Calculated properties

Compound & System & Method & Remark & log10(r_H:Si(110) / r_SiO$_{2}$), lower limit, at 250 °C & Upper limit of log10 of the precursor uptake rate on H-terminated Si(110) divided by that on SiO$_{2}$ at 250 °C \\
\hline
Si(110), with one H on each top Si atom versus amorphous SiO2 with 4.1 OH per nm² & initial uptake of MoOCl4 with no inhibitor, precursor at 10 Pa & transition-state theory on r2SCAN+rVV10 (no better than guessing on published processes) & this method missed its lab check on sticking probabilities; first steps on ideal surfaces, not a film's selectivity; one patch of a glass that a learned potential made; the limits are for a further step that takes 1 s or no time; the slab has a lower form; this approach missed its lab check on selectivity; uptake on H-terminated Si(110) may be too low & -8.4 & -7.2 \\